Calculated properties

Crystal & Space group & System & Method & Remark & Result \\
\hline
Sc₂ZrPd & #123 & +0.5% biaxial strain in the (001) plane & r2SCAN & - & ⟨vF⟩ 3.110 10⁵ m/s; energy relative to the unstrained structure 0.436 meV atom⁻¹; average in-plane stress (σxx + σyy)/2 (tensile > 0) 0.649 GPa \\
L10 AuCu & - & +1.6% uniaxial strain along [110] & rev-vdW-DF2 & doubtful & ⟨vF⟩ 9.228 10⁵ m/s \\